DFT results

| Formula | Case | Method | Remark | Surface stress fxx (x along the 5.13 Å cell edge, tensile > 0) [N/m] | Surface stress ⊥ 5.13 Å cell edge (+ tensile, − compressive) [N/m] | Unsigned shear surface stress along the cell's 5.13 Å side [N/m] |
|---|---|---|---|---|---|---|
| m-ZrO2 (011) slab in vacuum (P21/c, 8 cation layers) | adsorbate: O as peroxide, atoms added per face per cell: 3, cell area: 38 Å² | r2SCAN+rVV10 | not checked against measurements | -1.67 | 1.52 | 0.31 |